DFT results

Q: What does DFT-PBEsol give for LiCaGaF6 (P312)?
A: The lowest zone-center optical phonon frequency (negative if imaginary) is 127.2 cm^-1.

Task: estimate the DFT (LDA) result for orthorhombic MgZrNi₂ (Amm2) (remark: doubtful: it includes the strain energy of another functional's geometry).
Answer: formation energy -0.3 eV/atom

Q: What does HISS give for the trigonal CsCaSbBr₆(112̄0) surface (P312) (14.7 Å thick)?
A: The calculated energy band gap is 4.1 eV.

Q: What does DFT-PBEsol give for the monoclinic Pd₄AuSn(110) surface (C2/m) (14.2 Å thick)?
A: The specific surface energy is 1.7 J/m^2.